## rhombohedral Mg3Zn4S2Se5 (R3m, #160), neutral S self-interstitial, 42-atom cell, μi = μi(pure element)
mBEEF results
remark: doubtful: it includes the strain energy of another functional's geometry
formation enthalpy: 1.43 eV

## orthorhombic Zr3AlN (Cmcm, #63), (110) facet, film thickness 12.8 Å
DFT-PBEsol results
vacuum work function: 3.32 eV

## monoclinic SrP2 (P21/c, #14), (001) facet, film thickness 5.9 Å
DFT-r2SCAN results
surface formation energy: 0.57 J m-2

## tetragonal MoRh2Co (I4/mmm, #139)
DFT (LDA) results
near-Fermi-level density of states (DOS, window half-width ≈ 0.2 eV): 1.057 states/eV per atom
average Fermi velocity: 3.135 10⁵ m/s
spin polarisation near the Fermi level: -17.64 %
highest spin moment of any atom: 1.119 μ_B

## monoclinic Ca3YHf2As6 (C2/m, #12)
DFT-PBEsol results
incompressibility: 72 GPa

## rhombohedral Bi2SSe2 (R3m, #160), freestanding sheet, 1 monolayer
HSE06+D3 results
CBM effective mass: 0.13 m₀

## orthorhombic Y2IrNi (Amm2, #38), (010) facet, film thickness 7.7 Å
DFT-PBEsol results
near-Fermi-level density of states (DOS, window half-width ≈ 0.2 eV): 0.743 states/eV per atom

## Cd3Hg2Se5 (Cm), P substituting for Se (site 3 of 5), 1 in 15
DFT-HSE06 results
remark: doubtful: it includes the strain energy of another functional's geometry
energy of substitution: 2.44 eV

## monoclinic Au8Al (C2/m, #12)
HISS results
near-Fermi-level density of states (DOS, window half-width ≈ 0.2 eV): 0.227 states/eV per atom

## orthorhombic ordered PbSe0.25Te0.75 (Cmmm, #65), neutral missing Pb atom (next to 2 Se and 4 Te), 32-atom cell, μi = μi(pure element)
r²SCAN+rVV10 results
remark: doubtful: it includes the strain energy of another functional's geometry
formation enthalpy: 2.52 eV

## orthorhombic BiAlO3 (Pnma, #62), (100) facet, film thickness 8.1 Å
BEEF-vdW results
ionisation energy: 5.85 eV

## Ta2NbVO10 (Pm)
MVS results
directional harmonic mean hole mass ⟨1/mh*⟩⁻¹: 1.366 m₀

## trigonal Cd7HgSe7Te (P3m1, #156)
DFT-r2SCAN results
formation energy from the elements: -0.67 eV per atom

## Pb2AuI7 (P-1), (100) surface, 12.9 Å film
DFT-HSE06 results
ionisation energy: 6.48 eV

## RhAuIn4, (101)-cut slab, parent-cubic {111} orientation, thickness of about 7 Å, with replacement of the outermost indium by aluminum
DFT-PBEsol results
vacuum work function: 4.17 eV

## KNaO (P3m1)
SevenNet-0+D3(BJ) (machine-learned potential) results
remark: doubtful: it relaxed to a cell whose proportions differ from the given one's by over 8%
atomic volume: 18.0 Å³ per atom